First-principles data

Calculations on orthorhombic Ta-Cu compound Ta5Cu [#65] with hybrid DFT (HSE06) yield a Debye temperature (elastic) of 267.0 K.

Calculations on V2Nb2MoWP6 [R3] with MACE-MPA-0 (machine-learned potential) yield a Debye temperature (elastic) of 588.9 K.

With DFT (PBEsol), we obtain for orthorhombic MoZr3CN3 [#38] a Debye temperature (elastic) of 683.5 K.

With HSEsol, we obtain for hexagonal Mo-Ru-Ni compound MoRu2Ni [#187] a Debye temperature (elastic) of 465.0 K.